DFT results

Task: estimate the PBEsol result for silver at the [11̄0] tilt Σ3 (111) symmetric coincidence-site-lattice grain boundary in BCC Mo (solute coverage of one atom per 0.69 nm²) (remark: the same calculation in r2SCAN missed its lab check).
Answer: E_seg,min (from a bulk Mo substitutional site, negative if bound) -1.16 eV